First-principles data

[r2SCAN] barium magnesium fluoride (BaMg2F6) in P4/mmm, tetragonal: energy above the convex hull = 44 meV per atom, E_coh = 5.11 eV per atom, density = 3.84 g/cm3